Calculated properties

DFT (PBE) predicts that InGaN$_2$ [Cm, #8] (-1.5% uniaxial strain along [100]) has a hole mass (harmonic mean over directions) of 0.135 m_e, an energy relative to the unstrained cell of 1.947 meV/atom and a uniaxial stress, positive in tension of -2.910 GPa.

HSE06+D3(BJ) predicts that a nanosheet of GeSSe (+1% biaxial strain in its plane) has a calculated band gap of 0.81 eV.

SevenNet-0 (machine-learned potential) predicts that Cu3In2GaSe6 [P-4m2] (+0.5% biaxial strain in the (001) plane) has an energy relative to the unstrained cell of 0.203 meV/atom and a mean in-plane stress, positive in tension of 0.268 GPa.

HSE06@PBE predicts that Mg$_3$ZnO$_4$ [Pm-3m, #221] (-0.8% biaxial strain in the (001) plane) has a calculated smallest direct gap of 4.930 eV.

WC gives Ag3NbS4 [P-43m] a calculated band gap of 1.67 eV.

DFT (PBEsol) gives LiScTe$_2$ [R-3m, #166] an energy of formation of -1.19 eV per atom.

DFT (PBE) gives InAlO3 [Cc] (+3% uniaxial strain along [010]) a lattice constant a of 9.760 Å, a lattice constant b of 6.319 Å, a lattice constant c of 5.424 Å, a density of 4.037 g/cm³, a mean distance to the nearest neighbour of 1.840 Å and a shortest distance from In to its first shell of neighbours of 2.090 Å.

DFT-LDA gives a nanosheet of Fe$_2$SbPSe$_6$ (+6% biaxial strain in its plane) (remark: doubtful) a work function of 4.91 eV.